DFT results

Calculations on Mg3Ni5O8 (R-3m) with r²SCAN+U yield a hole mass (in the ab plane) of 2.1 m_e and a hole mass (along c) of 1.5 m_e. With DFT-r2SCAN, we obtain for Be2 Cs3 O6 Pa1 (P-3m1) a hole mass (in the ab plane) of 2.6 m_e. With DFT-r2SCAN, we obtain for Ba3MgIrO6 (R-3c) a hole mass (in the ab plane) of 5.4 m_e and a hole mass (along c) of 1.4 m_e. Calculations on K1 O2 Pr1 (R-3m) with DFT-r2SCAN yield a hole mass (in the ab plane) of 2.2 m_e and a hole mass (along c) of 7.5 m_e. Calculations on H2 K2 O5 Ru1 (P2$_1$2$_1$2$_1$) with DFT-r2SCAN yield a hole mass (along b) of 20 m_e. With r²SCAN+rVV10, we obtain for F6 Po1 Tc1 (C2/m) a hole mass (along b) of 3.2 m_e, a hole mass (at 14° from [10−1]) of 4.3 m_e and a hole mass (at 22° from [101]) of 6.2 m_e. Calculations on MnSb2O6 (P42/mnm) with r²SCAN+U yield a hole mass (in the ab plane) of 6.8 m_e and a hole mass (along c) of 18 m_e. Calculations on O7 P2 Rb1 Y1 (P2$_1$/c) with DFT-r2SCAN yield a hole mass (at 6° from the normal to the ab plane) of 5.7 m_e, a hole mass (along b) of 9.0 m_e and a hole mass (at 6° from a) of 26 m_e. With DFT-r2SCAN, we obtain for Cs3 H7 W1 (Fmm2) a hole mass (along b) of 12 m_e and a hole mass (along c) of 12 m_e. With DFT-r2SCAN, we obtain for Ac1 H8 K1 N4 (C2/c) a hole mass (at 2° from a) of 2.7 m_e, a hole mass (at 2° from the normal to the ab plane) of 8.4 m_e and a hole mass (along b) of 16 m_e. Calculations on Hf2 Ni1 S4 (Cm) with DFT-r2SCAN yield a hole mass (at 2° from the normal to the ab plane) of 0.44 m_e, a hole mass (along b) of 0.47 m_e and a hole mass (at 2° from a) of 1.4 m_e. With r²SCAN+U, we obtain for Bi1 Mn1 O5 V1 (P-1) a hole mass (at 24° from [011]) of 2.7 m_e, a hole mass (at 15° from [01−1]) of 3.2 m_e and a hole mass (at 6° from the normal to the bc plane) of 24 m_e. With r²SCAN+U, we obtain for La2NiRuO6 (P21/c) a hole mass (at 14° from c) of 2.0 m_e, a hole mass (at 14° from the normal to the bc plane) of 5.3 m_e and a hole mass (along b) of 7.4 m_e. Calculations on La1 O20 Zr9 (P1) with DFT-r2SCAN yield a hole mass (at 22° from a) of 6.5 m_e, a hole mass (at 23° from [1−11]) of 9.1 m_e and a hole mass (at 17° from [1−1−1]) of 16 m_e. With DFT-r2SCAN, we obtain for Ba2WMoO8 (I-4) a hole mass (in the ab plane) of 3.6 m_e and a hole mass (along c) of 9.3 m_e. With DFT-r2SCAN, we obtain for Ca1 O6 Sr2 W1 (C2/m) a hole mass (at 10° from [10−1]) of 2.2 m_e, a hole mass (at 24° from [101]) of 5.6 m_e and a hole mass (along b) of 6.0 m_e.